DFT results

β-N4Si3 (P63/m, No. 176), Si_N-V_N complex, first N site 3-coordinate by Si, mean 1.73 Å, second N site 3-coordinate by Si, mean 1.74 Å, spin-only moments 1 μB (charge +1) and 0 μB (charge 0), charge +1 in a higher-lying local minimum by HISS (remark: such values missed their lab check) -> emission bandwidth at 0 K for electron capture by a center of charge +1 0.63 eV, PL FWHM (0 K, hole capture, initial charge 0) 0.55 eV
4H-CSi, O_C-V_Si complex, on a hexagonal C lattice site and a quasi-cubic Si lattice site, total spin moment 1 μB in the +1 charge state and 2 μB in the 0 charge state by HISS (remark: may be a broken-symmetry spin state; such values missed their lab check) -> emission bandwidth at 0 K for electron capture by a center of charge +1 0.33 eV, PL FWHM (0 K, hole capture, initial charge 0) 0.40 eV
baddeleyite (O2Zr), Si_Zr, total magnetic moment 0 μB for q = 0 and 1 μB for q = -1, metastable configuration at q = 0 by HSE06 hybrid DFT (remark: the host also self-traps holes; such values missed their lab check) -> PL FWHM (0 K, hole capture, initial charge -1) 0.42 eV
hexagonal La2O3 (P-3m1), Y on La's site, net spin 0 μB at charge 0 and 1 μB at charge -1 by DD-r2SCAN (remark: the host also self-traps holes; such values missed their lab check) -> PL FWHM (0 K, hole capture, initial charge -1) 0.48 eV
monoclinic HfO2, Co_i, μ_tot(q = +2) = 1 μB, μ_tot(q = +1) = 2 μB by HSE06 hybrid DFT (remark: a lower electronic state was found; such values missed their lab check) -> emission bandwidth at 0 K for electron capture by a center of charge +2 0.62 eV
monoclinic GaInO4Zn (P2/m, No. 10), Ir_Ga, no cation disorder, net spin moment per supercell 1 μB in charge state +3 and 0 μB in charge state +2 by HISS (remark: such values missed their lab check) -> emission bandwidth at 0 K for electron capture by a center of charge +3 0.50 eV
diamond cubic Si (Fd-3m), N on Si's site next to a vacancy of Si, net spin 0 μB at charge +1 and 1 μB at charge 0 by HSE06 hybrid DFT (remark: such values missed their lab check) -> emission bandwidth at 0 K for electron capture by a center of charge +1 0.13 eV
GaN, V_Ga-H_i complex, μ_tot(q = 0) = 2 μB, μ_tot(q = -1) = 1 μB by DD-r2SCAN (remark: the spin is unsure; such values missed their lab check) -> emission bandwidth at 0 K for electron capture by a center of charge 0 0.39 eV, PL FWHM (0 K, hole capture, initial charge -1) 0.33 eV